Computed values

When one Ne atom in vitreous GeS2 (at one cell's bottleneck, in a ring of 9 Ge and 9 S atoms, centred 2.63 Å from the nearest atom of the undisturbed glass, closest contact Ne to S 2.94 Å, at the transition state) is calculated with r²SCAN+rVV10 (remark: a learned potential made the glass), the harmonic vibrational frequency of the guest's highest mode with the glass atoms frozen is 140 cm-1 and the 2nd highest harmonic frequency of the guest (host atoms fixed) is 110 cm-1.
We ran r²SCAN+rVV10 on one H2 molecule in vitreous As2Se3 (saddle point at a single cell's diffusion bottleneck, whose center is 1.52 Å from the closest atom of the guest-free glass, closest contact d(H–Se) = 2.63 Å) (remark: a learned potential made the glass) and found that its harmonic vibrational frequency of the guest's highest mode with the glass atoms frozen is 4230 cm-1, its 2nd highest harmonic frequency of the guest (host atoms fixed) is 470 cm-1, its rigid-host harmonic frequency ω of guest mode 3 (in descending order of frequency) is 340 cm-1, its 4th highest harmonic frequency of the guest (host atoms fixed) is 280 cm-1 and its 5th highest harmonic frequency of the guest (host atoms fixed) is 270 cm-1.